According to rev-vdW-DF2 with HSE06 band edges, Cl on P's site in zinc-blende GaP in F-43m (with the pure elements as reservoirs) (remark: not checked against measurements) has an energy of defect formation with the Fermi level at the gap centre of 1.25 eV and a favored charge state for the Fermi level at the gap center of 2 e.

According to ωB97M-V//r²SCAN+rVV10, TaF5 on mono-H-terminated Si(100)-(2×1), both dimer atoms carrying one H each (molecular adsorbate, areal density 0.85 nm⁻²) (remark: not checked against measurements; counts from the monomer, though the vapour can be largely dimers) has an adsorption energy (negative if bound) of -0.62 eV.

At the PBE0-D3(BJ)//ωB97X-D3(BJ) level, the gas-phase ion-pair formation e⁻ + SnEt3Cl → SnEt2Cl⁻ + C2H5⁺ + e⁻ (remark: not checked against measurements) shows a thermodynamic threshold energy at 0 K of 8.60 eV.

According to PBEsol on rescaled r²SCAN geometries, an extra O atom in amorphous Ru50Ta50 (in one cell, at the highest saddle of the easiest endless path, with nearby atoms Ta 2.00, Ta 2.04, Ru 2.10 Å away, without zero-point energy) (remark: not checked against measurements; for H in metallic glasses such barriers are mostly above the measured ones; a learned potential made the glass) has an energy barrier to permeation per permeating atom measured from gas-phase O2 (S = 1) of -1.65 eV and an activation energy for diffusion Q_d of 1.74 eV.

At the DD-r²SCAN level, a lanthanum vacancy defect (Vac_La) in rhombohedral perovskite LAO (charge-state-specific ground-state geometry) (remark: rough, as the host's stress is far from linear; the supercell may bias an open shell's anisotropy; not checked against measurements) shows a P_min (q = -1, E_F at VBM), lowest principal value of the elastic dipole tensor P_ij (P > 0 for expansion) of -1.9 eV, an elastic dipole tensor, middle principal component, q = -1, E_F at VBM, positive if the defect expands the lattice of 0.7 eV and an elastic dipole tensor, max. principal value (q = -1, E_F at VBM, > 0 for expansion) of 3.6 eV.

At the RPBE on r²SCAN geometries level, slip along [1-10] on the (112) plane of titanium trialuminide in #139 (cut between adjacent atomic planes with a spacing of 2.29 Å) (remark: not checked against measurements) shows an unstable stacking fault energy γ_usf with in-plane relaxation also allowed of 666 mJ/m².

At the DFT-r2SCAN level, an O atom (bonded to 4 In at 2.10 to 2.60 Å) in amorphous In-Ga-Zn oxide (In:Ga:Zn = 5:1:6) (defect-free, quenched sample 1) (remark: such values missed their lab check; a learned potential made the glass) shows a ¹⁷O quadrupole coupling C_Q (eQV_zz/h) of 3.53 MHz and an electric field gradient asymmetry parameter of 0.23.

At the DFT-r2SCAN level, an O atom (bonded to 4 In; 3.77 Å from the defect) at an O vacancy holding two H (charge +2; as one H on metal and a hydroxyl; the missing O was bonded to 4 In; nearest metals In at 1.9 Å, In at 2.2 Å, In at 2.3 Å, In at 2.5 Å and In at 3.7 Å) in amorphous In2O3 (remark: such values missed their lab check; a learned potential made the glass) shows a ¹⁷O quadrupole coupling C_Q (eQV_zz/h) of -2.98 MHz and an electric field gradient asymmetry parameter of 0.53.